Task: estimate the r2SCAN result for Ag$_{2}$BaF$_{8}$Ga [P$\bar{1}$].
Answer: Ga–F nearest-neighbor distance 1.89 Å, Ag–F nearest-neighbor distance 2.18 Å and Ba–F nearest-neighbor distance 2.61 Å

Task: estimate the r2SCAN result for Li2ZrS3 [C2/m].
Answer: Zr–S nearest-neighbor distance 2.56 Å and Li–S nearest-neighbor distance 2.58 Å

Q: What does r2SCAN give for Al$_{2}$Ba$_{3}$InO$_{8}$ [C2/m]?
A: The Al–O nearest-neighbor distance is 1.75 Å, the In–O nearest-neighbor distance is 2.15 Å and the Ba–O nearest-neighbor distance is 2.55 Å.

Task: estimate the r²SCAN+U result for Sr2GdCu2RuO8 [P4/mmm].
Answer: Cu–O nearest-neighbor distance 1.93 Å, Ru–O nearest-neighbor distance 1.93 Å, Gd–O nearest-neighbor distance 2.43 Å and Sr–O nearest-neighbor distance 2.74 Å

Task: estimate the r²SCAN+U result for Ba7Mn8V2O10F23 [Cmmm].
Answer: V–O nearest-neighbor distance 1.69 Å, Mn–O nearest-neighbor distance 1.90 Å, Mn–F nearest-neighbor distance 2.00 Å and Ba–F nearest-neighbor distance 2.61 Å

Task: estimate the r²SCAN+rVV10 result for Cs2CaPuI6 [Fm-3m].
Answer: Ca–I nearest-neighbor distance 3.05 Å, Pu–I nearest-neighbor distance 3.14 Å and Cs–I nearest-neighbor distance 4.38 Å

Task: estimate the r²SCAN+rVV10 result for CdClSb [Ima2].
Answer: Cd–Cl nearest-neighbor distance 2.60 Å and Cd–Sb nearest-neighbor distance 2.74 Å

Task: estimate the r2SCAN result for NbNi$_{2}$Pt$_{6}$ [C2/m].
Answer: Nb–Pt nearest-neighbor distance 2.65 Å, Ni–Pt nearest-neighbor distance 2.66 Å and closest Pt–Pt contact distance 2.66 Å

Q: What does r2SCAN give for GaNi$_{4}$SbZr$_{2}$ [P$\bar{3}$m1]?
A: The Ni–Ga nearest-neighbor distance is 2.47 Å, the Ni–Sb nearest-neighbor distance is 2.52 Å and the Zr–Ni nearest-neighbor distance is 2.63 Å.

Task: estimate the r2SCAN result for Ba6Sr2Ca3 [C2/m].
Answer: closest Ba–Ba contact distance 4.02 Å, Ba–Ca nearest-neighbor distance 4.07 Å and Sr–Ca nearest-neighbor distance 4.15 Å

Q: What does r2SCAN give for B$_{3}$FO$_{9}$Sr$_{5}$ [Pnma]?
A: The B–O nearest-neighbor distance is 1.37 Å, the Sr–F nearest-neighbor distance is 2.40 Å and the Sr–O nearest-neighbor distance is 2.44 Å.

Q: What does r²SCAN+rVV10 give for CaCl$_{2}$CsI [P4/mmm]?
A: The Ca–Cl nearest-neighbor distance is 2.70 Å, the Ca–I nearest-neighbor distance is 3.07 Å and the Cs–I nearest-neighbor distance is 3.82 Å.

Q: What does r2SCAN give for AgCaGa$_{4}$ [Cmcm]?
A: The Ag–Ga nearest-neighbor distance is 2.61 Å, the closest Ga–Ga contact distance is 2.65 Å and the Ca–Ga nearest-neighbor distance is 2.93 Å.

Q: What does r2SCAN give for Zn3InGa3 [P63/mmc]?
A: The Zn–Ga nearest-neighbor distance is 2.59 Å and the Zn–In nearest-neighbor distance is 2.89 Å.

Q: What does r²SCAN+rVV10 give for KPbYBr6 [P-31c]?
A: The Y–Br nearest-neighbor distance is 2.80 Å, the Pb–Br nearest-neighbor distance is 3.02 Å and the K–Br nearest-neighbor distance is 3.24 Å.

Q: What does r2SCAN give for LiInZrS4 [Imma]?
A: The Li–S nearest-neighbor distance is 2.44 Å, the Zr–S nearest-neighbor distance is 2.57 Å and the In–S nearest-neighbor distance is 2.59 Å.

Q: What does r²SCAN+rVV10 give for C$_{9}$H$_{14}$N$_{2}$O$_{6}$ [P2$_{1}$]?
A: The H–O nearest-neighbor distance is 0.98 Å, the H–N nearest-neighbor distance is 1.02 Å, the C–H nearest-neighbor distance is 1.08 Å, the C–O nearest-neighbor distance is 1.22 Å and the C–N nearest-neighbor distance is 1.34 Å.

Q: What does r2SCAN give for BiMg$_{8}$Sn$_{4}$ [Pm$\bar{3}$m]?
A: The Mg–Sn nearest-neighbor distance is 2.94 Å and the Mg–Bi nearest-neighbor distance is 3.10 Å.

Task: estimate the r2SCAN result for C$_{3}$Sc$_{4}$Sn$_{3}$Ta$_{2}$ [C2/c].
Answer: Ta–C nearest-neighbor distance 2.15 Å, Sc–C nearest-neighbor distance 2.30 Å and Sc–Sn nearest-neighbor distance 3.05 Å

Q: What does r2SCAN give for Sc2Cr2Ge2C [I4/mmm]?
A: The Cr–C nearest-neighbor distance is 1.99 Å, the Sc–C nearest-neighbor distance is 2.26 Å and the Cr–Ge nearest-neighbor distance is 2.70 Å.

Q: What does r²SCAN+rVV10 give for NH$_{4}$NbO(C$_{2}$O$_{4}$)$_{2}$·4H$_{2}$O [P2$_{1}$/m]?
A: The H–O nearest-neighbor distance is 0.97 Å, the N–H nearest-neighbor distance is 1.02 Å, the C–O nearest-neighbor distance is 1.22 Å and the Nb–O nearest-neighbor distance is 1.71 Å.

Q: What does r2SCAN give for InY$_{3}$ [Pm$\bar{3}$m]?
A: The Y–In nearest-neighbor distance is 3.45 Å and the closest Y–Y contact distance is 3.45 Å.

Q: What does r²SCAN+rVV10 give for Rb$_{2}$S$_{3}$V [C2/m]?
A: The V–S nearest-neighbor distance is 2.15 Å and the Rb–S nearest-neighbor distance is 3.27 Å.

Q: What does r²SCAN+rVV10 give for AlAuBr$_{3}$Cl [P1]?
A: The Al–Cl nearest-neighbor distance is 2.11 Å, the Al–Br nearest-neighbor distance is 2.28 Å and the Au–Br nearest-neighbor distance is 2.44 Å.